DFT results

When cubic barium oxide (space group #216) is calculated with PBEsol, the atomic volume is 25.2 Å^3/atom.